{"formula": "Al₃H₂O₆Pt", "sg": "P3̄m1, #164", "xc": "r2SCAN meta-GGA", "formation energy [eV atom⁻¹]": -2.38}